Computed values

low-density amorphous structure of InGaZnO4 at 4.75 grams per cubic centimetre, O atom (bonded to 2 Ga and 1 Zn at 1.84 to 1.95 Å), quenched sample no. 5, free of defects | HSE06 on r²SCAN geometries (remark: such values missed their lab check; a learned potential made the glass) | ¹⁷O quadrupole coupling constant (C_Q) 5.21 MHz